Computed values

In experiments on SeZn (F-43m), the surface energy is 0.6 J/m² ((110) face, fracture energy, fracture experiments).
Task: estimate the DFT-LDA result for the hexagonal SeZn(10-10) surface (t_film = 3.4 Å) (remark: doubtful: it includes the strain energy of another functional's geometry).
Answer: surface energy 0.4 J/m2

Task: estimate the rigid-ion Morse (force field) result for the CoO3Ti(0001) surface in R-3, #148 (t_film = 14.0 Å).
Answer: surface energy 1.0 J/m2

Q: What does PBE+D3(BJ) give for the Al3Cu2(10-10) surface in P-3m1, #164 (t_film = 14.4 Å) (remark: doubtful: it includes the strain energy of another functional's geometry)?
A: The surface energy is 1.9 J/m2.

Q: What does r2SCAN meta-GGA give for the As2CuY(100) surface in P4/nmm, #129 (t_film = 3.9 Å) (remark: doubtful: it includes the strain energy of another functional's geometry)?
A: The surface energy is 1.0 J/m2.

Task: estimate the DFT (PBE) result for the (11-20) surface of RbO3Cl in R3m (6.1 Å film).
Answer: surface energy 0.1 J/m2

Q: What does DFT (PBEsol) give for the CdO2Zn(100) surface in Pmn2_1, #31 (t_film = 5.1 Å)?
A: The surface energy is 0.9 J/m2.

Task: estimate the r2SCAN+rVV10 result for the As2Ga3P(100) surface in I-4m2, #119 (t_film = 4.0 Å).
Answer: surface energy 0.7 J/m2

Task: estimate the DFT (PBEsol) result for the wurtzite HgTe(11-20) surface (t_film = 4.6 Å).
Answer: surface energy 0.1 J/m2